Simulation summary

Q: What does the Bethe-Salpeter equation (on r2SCAN's bands) give for Ba2PtHfO6 (Fm-3m)?
A: The binding energy of the lowest singlet exciton by the Bethe-Salpeter equation is 0.858 eV and the height of the lowest singlet exciton above the lowest triplet is 358.0 meV.

Q: What does the Bethe-Salpeter equation (on r2SCAN's bands) give for K3SnS3 (C2/m, no. 12)?
A: The binding energy of the lowest singlet exciton by the Bethe-Salpeter equation is 0.794 eV, the height of the first bright exciton above the lowest singlet is 0.000 meV, the total oscillator strength of the first bright exciton is 1.25 per nm³, the best-polarised oscillator strength of the first bright exciton is 3.8 per nm³ and the height of the lowest singlet exciton above the lowest triplet is 500.0 meV.

Task: estimate the the Bethe-Salpeter equation (on r2SCAN's bands) result for KAs4O6I (P6/mmm, no. 191).
Answer: binding energy of the lowest singlet exciton by the Bethe-Salpeter equation 0.422 eV and height of the first bright exciton above the lowest singlet 0.000 meV

Task: estimate the the Bethe-Salpeter equation (on r2SCAN's bands) result for strontium nitride fluoride (Sr2NF) (R-3m, no. 166).
Answer: binding energy of the lowest singlet exciton by the Bethe-Salpeter equation 0.450 eV, height of the first bright exciton above the lowest singlet 0.000 meV, separation of the lowest singlet from the first that isn't dark 0.000 meV and height of the lowest singlet exciton above the lowest triplet 72.2 meV

Task: estimate the the Bethe-Salpeter equation (on r2SCAN's bands) result for ordered Ge0.5Si0.5S2 (P-42c, no. 112).
Answer: binding energy of the lowest singlet exciton by the Bethe-Salpeter equation 0.180 eV and height of the lowest singlet exciton above the lowest triplet 20.8 meV

Q: What does the Bethe-Salpeter equation (on r2SCAN's bands) give for ZnMoO4 (P2/c)?
A: The binding energy of the lowest singlet exciton by the Bethe-Salpeter equation is 0.404 eV, the height of the first bright exciton above the lowest singlet is 0.000 meV, the total oscillator strength of the first bright exciton is 0.52 per nm³ and the height of the lowest singlet exciton above the lowest triplet is 108.8 meV.

Q: What does the Bethe-Salpeter equation (on r2SCAN's bands) give for CsRbSnO2 (P21/m, no. 11)?
A: The binding energy of the lowest singlet exciton by the Bethe-Salpeter equation is 0.500 eV, the height of the first bright exciton above the lowest singlet is 0.000 meV, the separation of the lowest singlet from the first that isn't dark is 0.000 meV and the height of the lowest singlet exciton above the lowest triplet is 259.0 meV.

Task: estimate the the Bethe-Salpeter equation (on r2SCAN's bands) result for rubidium dititanate (Rb2Ti2O5) (C2/m, no. 12) (gap: G0W0).
Answer: binding energy of the lowest singlet exciton by the Bethe-Salpeter equation 1.531 eV, height of the first bright exciton above the lowest singlet 0.000 meV, separation of the lowest singlet from the first that isn't dark 0.000 meV, total oscillator strength of the first bright exciton 0.14 per nm³, best-polarised oscillator strength of the first bright exciton 0.4 per nm³ and height of the lowest singlet exciton above the lowest triplet 44.4 meV